Computed values

| crystal | space group | case | theory | result |
|---|---|---|---|---|
| Zr2AgCu | P4mm | - | EAM (force field) | highest zone-centre vibration of the computed cell 211.4 cm⁻¹ |
| ordered HgPbTe0.5Se1.5 | Fmm2, No. 42 | - | PBEsol | highest zone-centre vibration of the computed cell 156.1 cm⁻¹ |
| ordered Zr0.5Ti0.5F2 | Pm, No. 6 | - | r2SCAN+D3(BJ) | highest zone-centre vibration of the computed cell 518.2 cm⁻¹; energy of mixing from TiF2 and ZrF2 in the R3m structure 19.07 meV/atom |
| Sn2Sb2Te4Se | Cm, No. 8 | - | MACE-MPA-0 (machine-learned potential) | highest zone-centre vibration of the computed cell 148.6 cm⁻¹; energy of mixing from Sn2Sb2Se5 and Sn2Sb2Te5 in the Cm structure 10.34 meV/atom |
| AuSI | P-1, No. 2 | - | HSE06+D3(BJ) | highest zone-centre vibration of the computed cell 451.5 cm⁻¹ |
| θ-manganese mononitride | - | +3% strain applied along the [110] axis | MACE-MPA-0 (machine-learned potential) | highest zone-centre vibration of the computed cell 337.0 cm⁻¹; energy relative to the unstrained cell 3.315 meV/atom; uniaxial stress, positive in tension 3.757 GPa |
| Rb2ZrClI3Br2 | Cm, No. 8 | - | PET-MAD-S 1.6 (machine-learned potential) | highest zone-centre vibration of the computed cell 299.4 cm⁻¹ |
| SnGe6C | Cm, No. 8 | - | PBEsol | highest zone-centre vibration of the computed cell 620.4 cm⁻¹ |
| ordered InSnI0.5Br2.5 | Cm, No. 8 | - | HSE06 | highest zone-centre vibration of the computed cell 172.6 cm⁻¹; energy of mixing from InSnI3 and InSnBr3 in the C2/m structure 1.530 meV/atom |
| Ta2TiNi6Al3 | Immm, No. 71 | - | EAM (force field) | highest zone-centre vibration of the computed cell 307.6 cm⁻¹; energy of mixing from TiNi2Al and TaNi2Al in the Fm-3m structure -18.05 meV/atom |
| ordered Mg1.5Zn0.5SiO4 | Cm, No. 8 | - | rigid-ion Morse (force field) | highest zone-centre vibration of the computed cell 880.8 cm⁻¹ |
| ordered BaI0.5Br1.5 | P-4m2, No. 115 | - | r2SCAN+D3(BJ) | highest zone-centre vibration of the computed cell 113.3 cm⁻¹; energy of mixing from BaI2 and BaBr2 in the Fm-3m structure 19.95 meV/atom |